Calculated properties

## MoSe8W3 (No. 44)
PBE+D3(BJ) results
hole effective mass (harmonic mean over directions): 0.867 m₀

## BaO6PbZr2 (No. 38), at 12 gigapascals
GGA-PBEsol results
remark: doubtful
hole effective mass (harmonic mean over directions): 1.555 m₀

## AlInN4ScY (No. 8)
GGA-PBE results
hole effective mass (harmonic mean over directions): 0.641 m₀

## Ge3O8Si (No. 65)
GGA-PBE results
hole effective mass (harmonic mean over directions): 1.342 m₀

## W3MoSe7Te (Cm), +2.25% shear strain between [001] and [010]
rVV10 results
hole effective mass (harmonic mean over directions): 0.990 m₀
strain energy per atom: 2.218 meV per atom
τ_shear: 1.431 GPa

## CuAg2TeS3Br (Cm)
GGA-PBEsol results
remark: doubtful
hole effective mass (harmonic mean over directions): 1.049 m₀

## As2AuK5 (No. 194)
GGA-PBEsol results
remark: doubtful
hole effective mass (harmonic mean over directions): 2.405 m₀

## ScBN2 (R3m), on the lattice of InBN2
GGA-PBE results
hole effective mass (harmonic mean over directions): 0.715 m₀

## InN3ScY (No. 63)
RPBE results
hole effective mass (harmonic mean over directions): 0.447 m₀

## Tl2CdSnTe4 (I-42m), -1.5% uniaxial strain along [110]
GGA-PBE results
hole effective mass (harmonic mean over directions): 0.425 m₀
strain energy per atom: 0.689 meV per atom
uniaxial stress σ (positive in tension): -0.409 GPa

## Hf2Zr2SnS10 (P-3m1), -0.75% biaxial strain in the (0001) plane
r²SCAN+rVV10 results
hole effective mass (harmonic mean over directions): 0.720 m₀

## Bi3GeS7Sc (No. 156)
r²SCAN+rVV10 results
hole effective mass (harmonic mean over directions): 1.520 m₀

## C7GeSi6 (No. 160)
GGA-PBEsol results
hole effective mass (harmonic mean over directions): 0.617 m₀

## Ga2InO6Sc (No. 8), ε_biax = +1% in the (001) plane
GGA-PBE results
remark: doubtful
hole effective mass (harmonic mean over directions): 0.989 m₀

## Ba2BiO6Ta (No. 38)
DFT-LDA results
remark: doubtful
hole effective mass (harmonic mean over directions): 0.295 m₀

## CaCo2O4 (No. 59)
GGA-PBE results
remark: doubtful
hole effective mass (harmonic mean over directions): 4.226 m₀